1. BaLaAl2Si2 (P6mm), m/n superlattice, m = 1, n = 1: DFT (PBEsol) mass density 4.243 g/cm³, average distance from each atom to its closest neighbor 2.789 Å, unit cell dimension a 4.347 Å, c-axis length 9.239 Å, mean nearest-neighbour (NN) distance of silicon for a coordination number of 3 2.510 Å, mean nearest-neighbour (NN) distance of aluminum for a coordination number of 3 2.510 Å
2. rutile HfO2: DFT (PBEsol) mass density 9.286 g/cm³, average distance from each atom to its closest neighbor 2.087 Å, unit cell dimension a 4.839 Å, c-axis length 3.215 Å, mean nearest-neighbour (NN) distance of hafnium for a coordination number of 6 2.089 Å [expt.: HfO2 (tetragonal, P42/nmc): density 10 g/cm³ (high-temperature form)]
3. YbRbSSe (R3m): DFT (PBEsol) mass density 5.593 g/cm³, average distance from each atom to its closest neighbor 2.889 Å, unit cell dimension a 4.047 Å, c-axis length 23.20 Å, mean nearest-neighbour (NN) distance of rubidium for a coordination number of 6 3.328 Å
4. IrPt (P-3m1), m/n superlattice, m = 2, n = 2: DFT (PBEsol) mass density 22.03 g/cm³, average distance from each atom to its closest neighbor 2.692 Å, unit cell dimension a 2.722 Å, c-axis length 9.100 Å, mean nearest-neighbour (NN) distance of iridium for a coordination number of 12 2.721 Å, mean nearest-neighbour (NN) distance of platinum for a coordination number of 12 2.766 Å
5. In2Al4As4BiP (P3m1), m/n superlattice, m = 2, n = 2: DFT (r2SCAN) mass density 4.755 g/cm³, average distance from each atom to its closest neighbor 2.502 Å, unit cell dimension a 4.141 Å, c-axis length 41.26 Å, mean nearest-neighbour (NN) distance of phosphorus for a coordination number of 4 2.500 Å, mean nearest-neighbour (NN) distance of bismuth for a coordination number of 4 2.769 Å
6. cubic perovskite SrZrO3: DFT (PBEsol) mass density 5.347 g/cm³, average distance from each atom to its closest neighbor 2.236 Å, unit cell dimension a 4.130 Å, mean nearest-neighbour (NN) distance of zirconium for a coordination number of 6 2.065 Å [expt.: density 5.48 g/cm³ (cubic perovskite, pycnometry), a = 4.154 Å (cubic perovskite, high-temperature phase, stable above 1360 K)]
7. WCo2Al (P4/mmm): DFT (PBE) mass density 10.78 g/cm³, average distance from each atom to its closest neighbor 2.550 Å, unit cell dimension a 4.314 Å, c-axis length 2.722 Å, mean nearest-neighbour (NN) distance of tungsten for a coordination number of 8 2.550 Å
8. AlGaN2 (P3m1), m/n superlattice, m = 4, n = 4: DFT (PBE) mass density 4.625 g/cm³, average distance from each atom to its closest neighbor 1.926 Å, unit cell dimension a 3.173 Å, c-axis length 20.54 Å, mean nearest-neighbour (NN) distance of gallium for a coordination number of 4 1.956 Å, mean nearest-neighbour (NN) distance of aluminum for a coordination number of 4 1.919 Å
9. Pb2SiGeC4 (P3m1), 2 + 2 superlattice: DFT (PBE) mass density 7.867 g/cm³, average distance from each atom to its closest neighbor 2.027 Å, unit cell dimension a 3.454 Å, c-axis length 23.01 Å, mean nearest-neighbour (NN) distance of silicon for a coordination number of 4 2.017 Å, mean nearest-neighbour (NN) distance of germanium for a coordination number of 4 2.056 Å
10. Zn4S2TeSe (P-4m2), m/n superlattice, m = 2, n = 2: DFT (PBE) mass density 4.764 g/cm³, average distance from each atom to its closest neighbor 2.436 Å, unit cell dimension a 4.041 Å, c-axis length 22.72 Å, mean nearest-neighbour (NN) distance of selenium for a coordination number of 4 2.477 Å, mean nearest-neighbour (NN) distance of tellurium for a coordination number of 4 2.615 Å
11. NaLiAs2Se4 (Cm), m/n superlattice, m = 1, n = 1: DFT (PBEsol) mass density 4.591 g/cm³, average distance from each atom to its closest neighbor 2.471 Å, unit cell dimension a 5.591 Å, lattice constant b 5.484 Å, c-axis length 11.72 Å, β (conventional cell) 93.78 deg
12. HfZrCN (P3m1), m/n superlattice, m = 4, n = 4: DFT (PBEsol) mass density 10.18 g/cm³, average distance from each atom to its closest neighbor 2.268 Å, unit cell dimension a 3.193 Å, c-axis length 21.85 Å, mean nearest-neighbour (NN) distance of zirconium for a coordination number of 6 2.301 Å, mean nearest-neighbour (NN) distance of hafnium for a coordination number of 6 2.288 Å
13. SnGe2 (Imma): DFT (PBE) mass density 5.254 g/cm³, average distance from each atom to its closest neighbor 2.566 Å, unit cell dimension a 4.256 Å, lattice constant b 12.88 Å, c-axis length 6.088 Å, mean nearest-neighbour (NN) distance of germanium for a coordination number of 4 2.572 Å
14. BInP2 (P-4m2): DFT (PBE) mass density 4.309 g/cm³, average distance from each atom to its closest neighbor 2.188 Å, unit cell dimension a 3.593 Å, c-axis length 5.598 Å, mean nearest-neighbour (NN) distance of boron for a coordination number of 4 2.083 Å
15. In3GaTeSeS2 (P3m1), m/n superlattice, m = 3, n = 3: r²SCAN+D3(BJ) mass density 5.036 g/cm³, average distance from each atom to its closest neighbor 2.589 Å, unit cell dimension a 3.960 Å, c-axis length 49.89 Å, mean nearest-neighbour (NN) distance of selenium for a coordination number of 3 2.591 Å, mean nearest-neighbour (NN) distance of tellurium for a coordination number of 3 2.678 Å
16. Ir2Cu3Ni3 (P2/c), m/n superlattice, m = 2, n = 2: DFT (PBE) mass density 12.51 g/cm³, average distance from each atom to its closest neighbor 2.522 Å, unit cell dimension a 8.439 Å, lattice constant b 5.281 Å, c-axis length 4.551 Å, β (conventional cell) 100.5 deg
17. Mn2NiCuBi2 (P-4m2): DFT (PBEsol) mass density 9.619 g/cm³, average distance from each atom to its closest neighbor 2.611 Å, unit cell dimension a 4.284 Å, c-axis length 6.116 Å, mean nearest-neighbour (NN) distance of bismuth for a coordination number of 10 2.876 Å
18. HfSiO4 (P21/c): DFT (PBE) mass density 7.258 g/cm³, average distance from each atom to its closest neighbor 1.847 Å, unit cell dimension a 5.370 Å, lattice constant b 4.610 Å, c-axis length 5.356 Å, β (conventional cell) 111.0 deg [expt.: HfSiO4 (phase not stated): density 6.97 g/cm³]
19. FeCoPt3PdNi2 (Pmm2), m/n superlattice, m = 2, n = 2: DFT (PBE) mass density 14.15 g/cm³, average distance from each atom to its closest neighbor 2.612 Å, unit cell dimension a 3.756 Å, lattice constant b 3.834 Å, c-axis length 15.05 Å, mean nearest-neighbour (NN) distance of iron for a coordination number of 12 2.680 Å
20. Sn2S2SeTe (Pm): DFT (PBEsol) mass density 5.484 g/cm³, average distance from each atom to its closest neighbor 2.670 Å, lattice constant b 3.754 Å, c-axis length 6.606 Å, β (conventional cell) 90.04 deg, mean nearest-neighbour (NN) distance of tin for a coordination number of 6 2.706 Å
21. rock-salt HgO (Fm-3m): DFT (PBEsol) mass density 12.75 g/cm³, average distance from each atom to its closest neighbor 2.416 Å, unit cell dimension a 4.833 Å, mean nearest-neighbour (NN) distance of mercury for a coordination number of 6 2.416 Å [expt.: HgO (Pnma): density 11.14 g/cm³ (298 K)]
22. TiMoSSe2Te (Pm), m/n superlattice, m = 2, n = 2: r²SCAN+D3(BJ) mass density 5.851 g/cm³, average distance from each atom to its closest neighbor 2.524 Å, unit cell dimension a 5.907 Å, lattice constant b 3.385 Å, c-axis length 26.20 Å, β (conventional cell) 90.02 deg
23. In2Al2AsPSb2 (Pmm2), m/n superlattice, m = 2, n = 2: DFT (PBE) mass density 4.564 g/cm³, average distance from each atom to its closest neighbor 2.584 Å, unit cell dimension a 4.301 Å, lattice constant b 4.362 Å, c-axis length 24.55 Å, mean nearest-neighbour (NN) distance of arsenic for a coordination number of 4 2.610 Å
24. AlGaAsP (Pmm2), m/n superlattice, m = 2, n = 2: DFT (PBE) mass density 3.792 g/cm³, average distance from each atom to its closest neighbor 2.424 Å, unit cell dimension a 3.973 Å, lattice constant b 3.974 Å, c-axis length 11.24 Å, mean nearest-neighbour (NN) distance of gallium for a coordination number of 4 2.421 Å
25. AlGaP2O8 (C2), 2 + 2 superlattice: DFT (LDA) mass density 2.898 g/cm³, average distance from each atom to its closest neighbor 1.571 Å, unit cell dimension a 6.928 Å, lattice constant b 6.945 Å, c-axis length 13.65 Å, β (conventional cell) 90.02 deg
26. Pd4SnPbGe2 (P21), 2 + 2 superlattice: DFT (r2SCAN) mass density 10.19 g/cm³, average distance from each atom to its closest neighbor 2.580 Å, unit cell dimension a 6.363 Å, lattice constant b 6.364 Å, c-axis length 7.221 Å, β (conventional cell) 90.04 deg
27. MgSc2O4 (I4/mmm): DFT (r2SCAN) mass density 3.919 g/cm³, average distance from each atom to its closest neighbor 1.890 Å, unit cell dimension a 3.727 Å, c-axis length 10.87 Å, mean nearest-neighbour (NN) distance of scandium for a coordination number of 9 2.467 Å
28. VSiC2 (P6_3mc): DFT (PBE) mass density 3.855 g/cm³, average distance from each atom to its closest neighbor 1.914 Å, unit cell dimension a 3.120 Å, c-axis length 10.53 Å, mean nearest-neighbour (NN) distance of vanadium for a coordination number of 4 1.967 Å
29. HfSn3Se4S4 (Pm), m/n superlattice, m = 4, n = 4: PBE+D3(BJ) mass density 5.631 g/cm³, average distance from each atom to its closest neighbor 2.616 Å, unit cell dimension a 6.512 Å, lattice constant b 3.716 Å, c-axis length 23.86 Å, β (conventional cell) 90.44 deg
30. ZrWN2 (P-6m2), m/n superlattice, m = 2, n = 2: DFT (PBEsol) mass density 11.50 g/cm³, average distance from each atom to its closest neighbor 2.207 Å, unit cell dimension a 2.943 Å, c-axis length 11.66 Å, mean nearest-neighbour (NN) distance of tungsten for a coordination number of 6 2.189 Å, mean nearest-neighbour (NN) distance of zirconium for a coordination number of 6 2.291 Å
31. NaLiAl2S4 (P3m1), m/n superlattice, m = 1, n = 1: DFT (PBE) mass density 2.002 g/cm³, average distance from each atom to its closest neighbor 2.278 Å, unit cell dimension a 3.839 Å, c-axis length 13.79 Å, mean nearest-neighbour (NN) distance of lithium for a coordination number of 3 2.341 Å, mean nearest-neighbour (NN) distance of sodium for a coordination number of 3 2.563 Å
32. defect chalcopyrite CdAl2S4 (I-4): DFT (PBE) mass density 3.005 g/cm³, average distance from each atom to its closest neighbor 2.316 Å, unit cell dimension a 5.634 Å, c-axis length 10.26 Å, mean nearest-neighbour (NN) distance of aluminum for a coordination number of 4 2.275 Å [expt.: density 3.06 g/cm³ (thiogallate), a = 5.56, c = 10.3 Å]